First-principles data

Crystal & Symmetry & Theory & Result \\
\hline
triclinic InSe$_3$ & No. 1 & PET-OMat-S+D3(BJ) (machine-learned potential) & min. optical phonon freq. at Γ (imag. as negative) 32.64 1/cm \\
orthorhombic SrMg$_2$Pt & No. 63 & PET-MAD-S 1.6 (machine-learned potential) & min. optical phonon freq. at Γ (imag. as negative) 51.19 1/cm \\
tetragonal Ba$_2$HfSe$_4$ & No. 139 & PET-OMAD-S (machine-learned potential) & min. optical phonon freq. at Γ (imag. as negative) 31.66 1/cm \\
tetragonal Au$_4$In & No. 87 & PET-OMat-S (machine-learned potential) & min. optical phonon freq. at Γ (imag. as negative) 44.30 1/cm \\
hexagonal VCo$_3$Ni$_3$ & No. 176 & DFT-PBEsol & min. optical phonon freq. at Γ (imag. as negative) 162.5 1/cm \\
cubic ZrAu$_2$Ga & No. 225 & PBEsol+SOC & min. optical phonon freq. at Γ (imag. as negative) 84.97 1/cm \\
tetragonal MnCo$_2$Ga$_3$ & No. 123 & PET-OMat-S (machine-learned potential) & min. optical phonon freq. at Γ (imag. as negative) 101.7 1/cm \\
tetragonal Mg$_4$ScSe$_5$ & No. 139 & PET-OMat-S (machine-learned potential) & min. optical phonon freq. at Γ (imag. as negative) 58.32 1/cm \\
tetragonal CaHfV$_2$O$_8$ & No. 119 & DFT-PBEsol & min. optical phonon freq. at Γ (imag. as negative) 84.85 1/cm; average high-frequency dielectric constant 4.690; orientationally averaged refractive index in the long-wavelength limit 2.166; birefringence Δn (n$_e$ − n$_o$) 0.226 \\
rhombohedral Ca$_4$RhAg$_3$ & No. 166 & PET-OMAD-S (machine-learned potential) & min. optical phonon freq. at Γ (imag. as negative) 53.00 1/cm \\
tetragonal MoAl$_4$ & No. 87 & DFT-PBEsol & min. optical phonon freq. at Γ (imag. as negative) 200.2 1/cm \\
hexagonal Y$_2$LuScO$_6$ & No. 187 & MACE-MPA-0 (machine-learned potential) & min. optical phonon freq. at Γ (imag. as negative) 71.01 1/cm \\
monoclinic Mg$_5$HfAu$_6$ & No. 12 & DFT-PBEsol & min. optical phonon freq. at Γ (imag. as negative) 22.62 1/cm \\
cubic Zr$_3$Zn$_2$O & No. 213 & MACE-MPA-0 (machine-learned potential) & min. optical phonon freq. at Γ (imag. as negative) 83.37 1/cm \\
Hf5MoN6 & P-62m & DFT-PBEsol & min. optical phonon freq. at Γ (imag. as negative) 124.8 1/cm \\
monoclinic Au$_2$Cu$_8$Ge & No. 12 & DFT-PBEsol & min. optical phonon freq. at Γ (imag. as negative) 52.53 1/cm \\
Mg4Sn3 & Immm & DFT-PBEsol & min. optical phonon freq. at Γ (imag. as negative) 40.09 1/cm \\
rhombohedral MgCd$_2$Sn$_2$Se$_5$ & No. 160 & MACE-MPA-0 (machine-learned potential) & min. optical phonon freq. at Γ (imag. as negative) 29.38 1/cm \\
orthorhombic Sr$_2$Ir$_2$CuSi$_3$ & No. 38 & DFT-PBEsol & min. optical phonon freq. at Γ (imag. as negative) 96.76 1/cm \\
La2Pd2Cu & Immm & DFT-r2SCAN & min. optical phonon freq. at Γ (imag. as negative) 75.42 1/cm \\
Sc3RhAu2 & P4/mmm & DFT-PBEsol & min. optical phonon freq. at Γ (imag. as negative) 53.23 1/cm \\
SrRuFeO6 & P312 & PET-OMat-S (machine-learned potential) & min. optical phonon freq. at Γ (imag. as negative) 114.5 1/cm \\
orthorhombic MgHf$_2$In$_3$ & No. 65 & DFT-PBEsol & min. optical phonon freq. at Γ (imag. as negative) 96.81 1/cm \\
rhombohedral Ca$_3$Ag$_7$Zn$_2$ & No. 166 & MACE-MPA-0 (machine-learned potential) & min. optical phonon freq. at Γ (imag. as negative) 43.78 1/cm \\